Computed values

* WSe2: monolayer WSe2 with 3 Si added and 2 Se removed, structure d34c9e: PBEsol energy from the start 1.36 eV
* ZrO2: monoclinic ZrO2 with 1 C and 1 Y added, and 1 Zr removed, in charge state −1, structure ac316b: PBEsol energy from the start -0.47 eV
* MoSe2: monolayer MoSe2 with 1 Mo, 1 Ti and 1 H added, structure 77c63f: PBEsol energy from the start 0.74 eV
* Si: the Si(001) surface with 2 N, 1 O and 1 H added, and 1 Si removed, structure 98a5ab: PBEsol energy from the start -0.07 eV